| Formula | Symmetry | System | Functional | Result |
|---|---|---|---|---|
| MgTi2O4 | #227 | - | LDA | mean density of states in a window of roughly ±0.4 eV centred on E_F 0.554 states/eV per atom |
| PbSi3C2Ge2 | #156 | on the lattice of SnSi3C2Ge2 | r2SCAN | mean density of states in a window of roughly ±0.4 eV centred on E_F 0.229 states/eV per atom |
| YFe4Al8 | I4/mmm | - | RPBE | mean density of states in a window of roughly ±0.4 eV centred on E_F 0.552 states/eV per atom; spin polarization P close to the Fermi level -31.47 %; largest atomic spin magnetic moment 1.475 Bohr magnetons |
| ZrTiSn2Te8 | #10 | +1.6% biaxial strain in the (100) plane, other dimensions held | PBE+D3(BJ) | mean density of states in a window of roughly ±0.4 eV centred on E_F 0.563 states/eV per atom; E(ε) − E(0) 2.968 meV per atom; avg. in-plane stress (+ = tension) 1.144 GPa |
| Zr4Co7Ge6 | #229 | +1.6% biaxial strain in the (001) plane | PBEsol | mean density of states in a window of roughly ±0.4 eV centred on E_F 0.513 states/eV per atom; E(ε) − E(0) 7.168 meV per atom; avg. in-plane stress (+ = tension) 5.114 GPa |
| In3GaN4 | #10 | - | PBE | mean density of states in a window of roughly ±0.4 eV centred on E_F 0.044 states/eV per atom |
| MnVO4 | #14 | +1.6% biaxial strain in the (010) plane | WC | mean density of states in a window of roughly ±0.4 eV centred on E_F 0.332 states/eV per atom; spin polarization P close to the Fermi level 65.17 %; largest atomic spin magnetic moment 3.033 Bohr magnetons |
| W3MoS2Te6 | #6 | at 2 GPa | PBE+D3(BJ) | mean density of states in a window of roughly ±0.4 eV centred on E_F 0.316 states/eV per atom |